the first intermediate in the aqueous cleavage of the Si-Ge bond of Si(GeH3)(OH)2-GeH3 (a cluster model of SiGe) by HO2⁻ (keeping its O-O bond) (3 further explicit waters, etchant at 1 mol/L, associative path; at this point: adduct) was studied in ωB97M-V/SMD//B3LYP-D4, where its WBI of the Si–Ge bond to the leaving group equals 0.71, its IAO charge on the central Si atom equals 1.30 e and its leaving Ge atom charge (IAO) equals 0.00 e. Within ωB97M-V/SMD//B3LYP-D4, the second transition state in the aqueous cleavage of the Si-Ge bond of SiH2(OH)-Ge(SiH3)3 (a cluster model of SiGe) by HF (3 further explicit waters, etchant at 1 mol/L, associative path; at this point: Si-Ge breaks) (remark: the vibrations don't confirm a saddle) is found to have a WBI of the Si–Ge bond to the leaving group of 0.09, an IAO charge on the central Si atom of 1.42 e and a leaving Ge atom charge (IAO) of -0.61 e. Within ωB97M-V/SMD//B3LYP-D4, the second transition state in the aqueous oxidation of the Si-Ge bond of SiH(GeH3)2-GeH3 (a cluster model of SiGe) by peracetic acid (3 further explicit waters, etchant at 1 mol/L, multistep oxidation; at this point: Ge-O forms, Si-Ge breaks, O-O breaks and 2 H transfers) is found to have a WBI of the Si–Ge bond to the leaving group of 0.76, an IAO charge on the central Si atom of 0.50 e and a leaving Ge atom charge (IAO) of 0.19 e.